{"formula": "LaPd2Ga", "sg": "R-3m", "case": "Al substituting for Ga, 1 in 8", "xc": "HSE06", "substitution energy [eV]": -0.2}
{"formula": "Ag7Sn", "sg": "Fm-3m", "xc": "MS-PBEl", "remark": "doubtful", "density of electronic states g(E) within roughly 0.4 eV on either side of the Fermi level [states/eV per atom]": 0.289}
{"formula": "Sc-Ir-Ni compound Sc3Ir2Ni", "sg": "P4/mmm", "xc": "HSE06", "computed band gap [eV]": 0.0}
{"formula": "manganese germanide (Mn2Ge)", "sg": "P6_3/mmc", "case": "(10-10) facet, 3.6 Å film", "xc": "PBEsol", "net magnetic moment μ [μ_B/atom]": 1.9}
{"formula": "In-Au-Cu-Bi compound InAuCuBi", "sg": "P3m1", "xc": "PET-MAD-S 1.6 (machine-learned potential)", "G_VRH [GPa]": 22.14, "VRH Young's modulus [GPa]": 60.79, "second-order elastic constant C11 [GPa]": 104.3, "second-order elastic constant C12 [GPa]": 74.08, "second-order elastic constant C13 [GPa]": 57.50, "second-order elastic constant C33 [GPa]": 129.0}
{"formula": "Hf-Nb-Mn-Co compound HfNbMnCo", "sg": "F-43m", "xc": "optB88-vdW", "net magnetic moment μ [μ_B/atom]": 0.2}
{"formula": "Pd-Cu-Ag compound PdCu5Ag3", "sg": "Imm2", "xc": "r2SCAN", "computed band gap [eV]": 0.0}
{"formula": "Mn-Fe-Co compound MnFe6Co7", "sg": "P2/m", "case": "silver-for-iron substitution (Ag_Fe) (site 1 of 3), 16.7% Ag", "xc": "PBEsol", "density of electronic states g(E) within roughly 0.4 eV on either side of the Fermi level [states/eV per atom]": 1.006, "near-E_F spin polarization [%]": -40.93, "net magnetic moment of the simulation cell (spin only) [μ_B]": 27.55, "maximum local spin moment [μ_B]": 2.626}
{"formula": "samarium cobalt germanide (SmCo2Ge2)", "sg": "I4/mmm", "case": "(101) facet, 7.3 Å film", "xc": "PBEsol", "net magnetic moment μ [μ_B/atom]": 1.2}
{"formula": "magnesium cadmium zinc sulfide (MgCd4Zn3S8)", "sg": "Cm", "case": "copper-for-cadmium substitution (Cu_Cd) (site 3 of 4), 25% Cu", "xc": "HSE06", "computed maximum bandgap in the neighbourhood of the Fermi energy [eV]": 2.139, "computed highest occupied to lowest unoccupied eigenvalue gap [eV]": 0.000}
{"formula": "Cd2SSe(100) surface", "sg": "Pmmn", "case": "7.8 Å film", "xc": "r2SCAN", "E_vac − E_VBM [eV]": 5.3}
{"formula": "InAl4As2Sb3", "sg": "Cm", "case": "(010) surface, 8.5 Å film", "xc": "LDA", "remark": "doubtful: it includes the strain energy of another functional's geometry", "surface energy σ [J m⁻²]": 0.7}
{"formula": "Hf-Ti-Al compound HfTi2Al2", "case": "(100) film, about 7 Å thick (on the ordered crystal's own axes), with Mg for the outermost Al", "xc": "LDA", "remark": "doubtful", "WF [eV]": 3.9}
{"formula": "Ni2Si", "sg": "Pmmn", "case": "(010) surface, 7.5 Å film", "xc": "HSE06", "computed band gap [eV]": 0.0, "experiment": "bulk Ni2Si (Pnma): band gap = 0 eV (metallic, no gap)"}
{"formula": "GeS", "sg": "Imma", "xc": "HSE06+D3", "computed band gap [eV]": 0.8, "experiment": "GeS (orthorhombic, Pnma): band gap = 1.74 eV (4.2 K)"}
{"formula": "CdIn2SiAs4", "sg": "I-42m", "case": "neutral cadmium-on-indium antisite defect (Cd_In), 32-atom cell, from the pure elements", "xc": "r²SCAN+SOC", "remark": "doubtful: it includes the strain energy of another functional's geometry", "energy of formation [eV]": 1.0}